Calculated properties

Task: estimate the DSH+SOC result for the Sb<sub>P</sub> defect (site 2 of 2) in orthorhombic GaBP<sub>2</sub> (Pmc2<sub>1</sub>) (1-in-16 replacement).
Answer: theoretical maximum gap around the Fermi energy 0.853 eV and theoretical HOMO-LUMO gap 0.853 eV

Q: What does HSE give for a free-standing 2D crystal of monoclinic Mo<sub>2</sub>SeTe<sub>3</sub> (C2/m) (1L) (remark: doubtful)?
A: The VBM depth below vacuum is 5.1 eV.

Task: estimate the GGA-PBEsol result for the neutral V<sub>Y</sub> defect in rhombohedral Y<sub>2</sub>Rh<sub>3</sub>Au (R-3m) (relative to the pure elements, supercell of 24 atoms).
Answer: E<sub>f</sub> 2.4 eV

Q: What does GGA-PBEsol give for the neutral Mg<sub>i</sub> defect in tetragonal LiMgBN<sub>2</sub> (I-4m2) (relative to the pure elements, supercell of 45 atoms)?
A: The E<sub>f</sub> is 2.3 eV.